Computed values

LDA on r2SCAN+rVV10 geometries predicts that an isolated slab with 6 metal-atom layers built from bulk P42/nmc HfO2 in the (101) orientation (indexed on a 3.6 × 3.6 × 5.2 Å cell, bare, doped with 1 Nb for Hf and 1 N for O per 45 Å² cell, dopants in the second cation layer) (remark: not checked against measurements; the doped film is only metastable) has a solution energy (taking up monoclinic NbON and giving off monoclinic HfO2) of 0.525 eV per Nb and a doping-induced change in the vacuum level difference (dopant-side surface minus opposite surface) of 0.00 eV.